Computed values

formula; space group; system; functional; remark; result
ZrSiO₄; I4₁/amd, #141; substitutional Ir on the Si site; G0W0 from r2SCAN + r2SCAN relaxation energies; "spin-orbit coupling matters here, and is left out; less sure for a partly filled d or f shell; the host's gap may be too narrow; not converged with the cell's size; not checked against measurements"; "E(2+/+) - E_VBM 1.60 eV; E(+/0) - E_VBM 2.41 eV; E(0/-) - E_VBM 4.18 eV; E(-/2-) - E_VBM 4.94 eV"
AlN; -; substitutional Hf on the Al site, charge 0, spin 1/2, about Cs symmetry, nucleus: N with 3 Al at 1.87 to 1.90 Å and 1 Hf at 2.10 Å, 2.1 Å from the atom with the most spin; DD-PBE0 on HSE06 geometries; -; "quadrupolar coupling constant C_Q for nitrogen-14 -0.62 MHz; atomic spin population (Voronoi partitioning) 0.049 electrons"
gaseous GeH2(OH)2; -; name: dihydroxygermane; binary-encounter-Bethe (BEB) theory on Hartree-Fock orbitals with an ωB97M-V threshold; this method missed its lab check; maximum total EI cross section 7.09 Å²
O-vacancy defect near the SiO₂/Si(001) interface, structure 3; -; 5.7 Å into the amorphous SiO2 from interface 1, total charge 0, reaction: Si-Si + NH3 → Si-NH2 + H-Si; RPBE + transition-state theory with a kT/h prefactor; "one path at one site in one model; an end point may not be fully relaxed; may include a change elsewhere in the stack; more than one step, with one saddle converged; not checked against measurements"; "log10 of the ZPE-corrected reverse rate constant in s⁻¹ at 125 °C -13.9; log10 of the ZPE-corrected reverse rate constant in s⁻¹ at 400 °C -2.7"
the gas-phase ion-pair formation e⁻ + Sn(OH)(iPr-amd) → Sn(iPr-amd)⁺ + OH⁻ + e⁻; -; iPr-amd: N,N'-diisopropylacetamidinato; r2SCAN-D4//ωB97X-D3(BJ); not checked against measurements; thermochemical threshold E_th(0 K) 7.84 eV
cubic SrTiO₃; Pm3̄m, #221; substitutional As on the O site, with the pure elements as reservoirs; HSE; "an unsure finite-size correction; not checked against measurements"; energy of formation for net charge +7 with the electron chemical potential at the VBM -5.47 eV
Pca2₁ Hf₀.₅Zr₀.₅O₂ with 6.25% Ba on cation sites, compensated by vacancies on 3.12% of O sites; -; (111) film at +2% biaxial strain, one quasi-random Hf15Zr15Ba2O62 cell, lowest unconstrained path found for polarization reversal in 32 formula units; HSE06 on r2SCAN+rVV10 geometries; the polar phase is strongly distorted; calculated energy band gap (at the transition state) 5.28 eV
layer of atomic O on the Si-terminated C49-TiSi2(021) surface; -; axes a < c < b, 4.9 O atoms/nm²; rev-vdW-DF2; "this method missed its lab check on pure metals; the real surface would probably be partly covered by its own adatoms"; per-O average adsorption energy relative to gaseous H₂O minus gaseous H₂, negative if exothermic -1.33 eV
clean Ru(0001); -; "band of the skeletal bend at C bonded to O, two Ru and W (the 2nd highest in wavenumber of 3 such; one mode per cell) at the reacting site before the step W(CO)5* → W(CO)4* + CO* (earlier: W(CO)6 dissociates at its bond to CO), 1.0 nm² cell"; r2SCAN+rVV10; not checked against measurements; infrared intensity I_⊥ (per cell, field perpendicular to the surface plane) 0.0 km/mol
gas-phase ion-pair formation e⁻ + HfEt(NMe2) → HfEt⁻ + NMe2⁺ (rearranged) + e⁻; -; -; B2GP-PLYP-D3(BJ)//ωB97X-D3(BJ); "not checked against measurements; the spin-orbit correction may lower a closed shell slightly too much"; thermochemical threshold E_th(0 K) 9.85 eV
Ge(100)-(2×1):H with one H per dimer Ge; -; ordered monolayer of the alkene C14H25F3 (Ge-H* + R-CH=CH2 → Ge-CH2CH2R*, R = 12,12,12-trifluorododecyl), 3.13 molecules per nm², 2 per cell; rev-vdW-DF2; this kind of calculation missed its lab check; z_max(molecules) − z_max(uncoated surface), excluding H atoms 12.8 Å
non-crystalline In–Ga–Zn oxide with [In]:[Ga]:[Zn] = 1:1:4; -; O atom (bonded to 2 In and 2 Zn at 1.92 to 2.27 Å), defect-free, quenched sample 5; r²SCAN; "such values missed their lab check; a learned potential made the glass; the sign means little, as η is near 1"; "NQCC C_Q for ¹⁷O 2.89 MHz; η (EFG) 0.94"
galena (PbS); Fm3̄m, #225; substitutional Ge on the Pb site, with the pure elements as reservoirs; HSE; not checked against measurements; "defect formation energy with E_F halfway between the VBM and CBM 0.92 eV; favored charge state for the Fermi level at the gap center 0.00 e; energy of formation for net charge 0 with the electron chemical potential at the VBM 0.92 eV"
strontium and niobium co-doped Hf₀.₅Zr₀.₅O₂, antipolar orthorhombic phase (Pbca), at 6.25% and 12.5% of cation sites, respectively; -; stress-free, one quasi-random Hf13Zr13Nb4Sr2O64 cell; r2SCAN+rVV10; -; "Sr effective coordination number 6.8; mean bond length at Sr sites 2.392 Å; O effective coordination number 3.3; mean bond length at O sites 2.126 Å"
reaction Hf(MeCp)2N* + H* → Hf(MeCp)N* + MeCpH* on Hf/N-terminated HfN(100); -; MeCpH: 1-methylcyclopentadiene; RPBE//rev-vdW-DF2; "an adsorbate's ring lies on the surface, and has nearly left its metal; the saddle is only one stage's, and another may be higher; the barrier may be far too high, as the path may not begin at the reactant's lowest pose; DFT didn't follow the whole path"; reaction barrier referenced to the separately adsorbed reactants 1.67 eV
non-crystalline In–Ga–Zn oxide with [In]:[Ga]:[Zn] = 2:3:1; -; Ga atom (bonded to 5 O at 1.86 to 2.12 Å), defect-free, quenched sample 8; r²SCAN; "such values missed their lab check; a learned potential made the glass"; "⁷¹Ga QCC (C_Q) 22.2 MHz; η (EFG) 0.78"
clean Al(111); -; ordered monolayer of the amine C12H27N (R-NH2 → RNH2*, R = dodecyl), 4.84 molecules per nm², 1 per cell; optB88-vdW on rev-vdW-DF2 geometries; "this kind of calculation missed its lab check; such changes were mostly too negative; noisy by about 0.05 eV; a thicker slab binds a little more weakly; its size may be too small, as electrons can leak through the layer"; overlayer-induced change in work function ΔW -2.65 eV
regular Hf atom (as a self-trapping site) near the interface of HfO2/SiO2 on Si(110); -; 0.5 Å into the amorphous SiO2 from interface 3, the second interface of SiO2 with HfO2, at a site bonded to 5 O; HSE; one site in one model; net magnetic moment (spin only) in charge state 0 0.00 Bohr magnetons
amorphous SiO₂ terminated with 2.1 OSiMe3 and 2.1 OH per nm²; -; "surface C atom (bonded to 3 H, and to C of the adsorbate; 0.1 Å below the adsorbate-free surface's top heavy atom) beside reacted acetylacetone (enol) (turned into C6H11O2 (with CH3 from the slab, on Si)), coverage 0.69 per nm²"; PBEsol ΔSCF on r2SCAN+rVV10 geometries; "its lab check passed, but had no case like this; one small patch, and a learned potential made the glass; the surface is metastable, as it has a lower form; other products may be lower"; C 1s core-level binding energy (CLBE, from the surface's pre-adsorption vacuum level, aligned to one measured peak) 289.40 eV
Pca2₁ HfO₂ with 6.25% Er on cation sites, compensated by vacancies on 1.56% of O sites; -; (111) film at +2% biaxial strain, one quasi-random Hf30Er2O63 cell, uniform polarization reversal with oxygen crossing the cation planes, through Pbcm; r2SCAN+rVV10; 4f levels left out; "saddle-point volume per cation site 33.64 Å^3; calculated energy band gap (at the transition state) 3.85 eV"
sinoite (Si₂ON₂); -; substitutional F on the N site, with the pure elements as reservoirs; r2SCAN with HSE06 band edges; not checked against measurements; defect formation energy with E_F halfway between the VBM and CBM 1.47 eV
B-Nb₂O₅; -; substitutional Ga on the Nb site; r2SCAN with HSE06 band edges; "the host's gap is unsure; the carriers probably lie mostly on the host's atoms"; "E(0/2-) - E_VBM 1.27 eV; E_CBM - E(0/2-) 2.79 eV"
clean Si(100)-p(2×2) (buckled dimers) + 13.5 F/nm²; -; one impact of a neutral 25 eV Xe atom, incident along the normal, on a line that passes 0.72 Å from F 1.0 Å above the top and 1.81 Å from Si 0.2 Å below the top, slab at 0 K, depths below the host's highest atom, negative above it; r2SCAN molecular dynamics; one trajectory, not a mean; "nearest-neighbor distance d_NN of the projectile at 63.8 fs 2.55 Å; nearest-neighbor distance d_NN of the projectile at 82.7 fs 2.41 Å; nearest-neighbor distance d_NN of the projectile at 191.1 fs 2.40 Å; nearest-neighbor distance d_NN of the projectile at 350.1 fs 2.72 Å; nearest-neighbor distance d_NN of the projectile at 551.1 fs 3.04 Å; nearest-neighbor distance d_NN of the projectile at 698.1 fs 3.62 Å"
single Y atom adsorbed on Cu(100); -; -; r2SCAN+rVV10; -; "nearest-neighbor Cu distance at the lowest-energy site 2.68 Å; adatom z coordinate at its ground-state site, with the clean surface's topmost atom at z = 0 1.98 Å; Bader charge in the most favourable adsorption site 1.38 e; absolute Hirshfeld spin moment of the adatom at its most stable site 0.00 Bohr magnetons"